DFT results

When a pair made of a N-on-O substitution and an O monovacancy in hexagonal La2O3 (P-3m1, trigonal) (in the lowest form on its migration path) is calculated with r2SCAN meta-GGA (remark: a rival form or path lies close; not checked against measurements), the lowest principal value of the elastic dipole (positive if it expands the crystal) (charge -1, Fermi level at the valence band top) is 4.7 eV, the middle principal value of the elastic dipole (positive if it expands the crystal) (charge -1, Fermi level at the valence band top) is 10.1 eV and the highest principal value of the elastic dipole (positive if it expands the crystal) (charge -1, Fermi level at the valence band top) is 10.5 eV.